Computed values

crystal	symmetry	case	method	remark	result
uncovered (111) face of CoSi<sub>2</sub> with a terminal silicon–cobalt–silicon trilayer	-	surface Co atom (bonded to 7 Si, and to Cl of the adsorbate; 0.5 Å below the adsorbate-free surface's top heavy atom) beside reacted BCl3 (split into BCl2 (on Co and Si) and Cl (on Co and Si)), coverage 0.91 per nm²	r²SCAN on r²SCAN+rVV10 geometries	other products may be lower	Bader charge of Co (ground state) -0.78 e; Bader charge of Co (with the core hole, counting its charge) -0.54 e
Al3Sc	Pm-3m	Co migration by the vacancy mechanism, on Al's site, paired with a vacancy of Al	r²SCAN	-	Bader charge of Co (in the lowest state) -1.03 e; magnetic moment of Co (in the lowest state) 1.55 μB; relaxation volume (in the lowest state) -5.8 Å³; shortest Co-Al distance (in the lowest state) 2.73 Å; shortest Co-Sc distance (in the lowest state) 2.85 Å
cubic Nb	#229	Co on a lattice site (Co<sub>Nb</sub>)	r²SCAN	-	Bader charge of Co -0.89 e; magnetic moment of Co 1.45 μB; relaxation volume -7.0 Å³; shortest Co-Nb distance 2.79 Å
single interstitial Co atom in a-CaMgSi<sub>2</sub>O<sub>6</sub>	-	charge +1, mean over cells' lowest sites	r²SCAN	a learned potential made the glass	Bader charge of Co 0.77 e; net spin moment 2 μB
bare Co(0001)	-	surface Co atom (bonded to 9 Co, and to O of the adsorbate; 0.1 Å above the adsorbate-free surface's top heavy atom; one of 2 alike) beside intact adsorbed MeCHO, coverage 1.19 per nm²	r²SCAN on r²SCAN+rVV10 geometries	-	Bader charge of Co (ground state) 0.18 e; Bader charge of Co (with the core hole, counting its charge) 0.04 e; local spin moment of Co (ground state) 1.91 μB; local spin moment of Co (with the core hole) 0.58 μB
orthorhombic MoN	#62	Co dopant on a N site (Co<sub>N</sub>)	r²SCAN	-	Bader charge of Co -0.62 e; magnetic moment of Co 0.0 μB; relaxation volume 7.7 Å³; shortest Co-Mo distance 2.26 Å; shortest Co-N distance 2.87 Å
a-SiO<sub>2</sub> (4.1 Si-CH<sub>3</sub>/nm²)	-	Co atom (in a molecule with no bond to the surface; bonded to 5 C and Co; one of 2 alike) of intact adsorbed dicobalt hexacarbonyl tert-butylacetylene, coverage 0.69 per nm²	r²SCAN on r²SCAN+rVV10 geometries	one small patch, and a learned potential made the glass	Bader charge of Co (ground state) 0.55 e; Bader charge of Co (with the core hole, counting its charge) 0.39 e; adsorbate's gain of Bader electrons with the core hole (which overstates the charge transfer) 0.04
one Co atom on free-standing monolayer 1T-TiS2 with one S vacancy in the upper face	-	where it lands from below	r²SCAN+rVV10	-	Bader charge of Co 0.45 e; Hirshfeld moment of Co 1.68 μB; net spin moment 0.99 μB; shortest Co-S distance 2.12 Å; shortest Co-Ti distance 2.68 Å
tetragonal Si<sub>2</sub>W	#139	Co interstitial (Co<sub>i</sub>)	r²SCAN	-	Bader charge of Co -2.51 e; magnetic moment of Co 0.0 μB; relaxation volume 15.9 Å³; shortest Co-Si distance 2.03 Å; shortest Co-W distance 2.60 Å
Ir(111), with a quarter layer of O in fcc hollows (2×2)	-	Co atom (in C10H10Co2O4; bonded to 5 C and Co) of reacted dicobalt hexacarbonyl tert-butylacetylene (split into C10H10Co2O4 (on Ir), CO (on Ir and O) and CO2 (with O from the slab, with no bond to the surface)), coverage 0.98 per nm²	r²SCAN on r²SCAN+rVV10 geometries	other products may be lower	Bader charge of Co (ground state) 0.58 e; Bader charge of Co (with the core hole, counting its charge) 0.43 e; adsorbate's gain of Bader electrons with the core hole (which overstates the charge transfer) 0.98
hexagonal OZn	#186	substitutional Co on the Zn site at the (11-20) prismatic stacking fault, with a shift of 1/2[1-101], charge 0	r²SCAN	-	Bader charge of Co (on the site nearest the fault plane) 1.27 e; distance from Co to its nearest atom (on the site nearest the fault plane) 1.942 Å; Bader charge of Co (far from the fault) 1.28 e; distance from Co to its nearest atom (far from the fault) 1.973 Å; relaxation volume (far from the fault) 0.0 Å³
single interstitial Co atom in a-Si<sub>2</sub>N<sub>2</sub>O	-	charge 0, mean over cells	r²SCAN	a learned potential made the glass; the guest binds to a flaw of the glass in some cells	Bader charge of Co (at the start of migration) 0.17 e; net spin moment (at the start of migration) 1.7 μB; distance from Co to its nearest atom (at the start of migration) 1.93 Å; strain energy of the glass (at the start of migration) 2.79 eV
one Co atom on free-standing monolayer 1T-HfS2 with one S vacancy in the upper face	-	where it lands from below	r²SCAN+rVV10	-	Bader charge of Co -0.11 e; shortest Co-S distance 2.15 Å; shortest Co-Hf distance 2.60 Å
MoP	P-6m2	Co migration by the interstitial mechanism	r²SCAN	-	Bader charge of Co (in the lowest state) -0.47 e; magnetic moment of Co (in the lowest state) 0.0 μB; relaxation volume (in the lowest state) 11.7 Å³; shortest Co-P distance (in the lowest state) 2.02 Å; shortest Co-Mo distance (in the lowest state) 2.54 Å
hexagonal B<sub>2</sub>Nb	#191	Co dopant on a Nb site (Co<sub>Nb</sub>)	r²SCAN	-	Bader charge of Co 0.27 e; magnetic moment of Co 0.0 μB; relaxation volume -1.5 Å³; shortest Co-B distance 2.04 Å
TaC	Fm-3m	Co migration by the vacancy mechanism, on C's site, paired with a vacancy of C	r²SCAN	-	Bader charge of Co (in the lowest state) -1.39 e; magnetic moment of Co (in the lowest state) 0.0 μB; relaxation volume (in the lowest state) 6.0 Å³; shortest Co-Ta distance (in the lowest state) 2.33 Å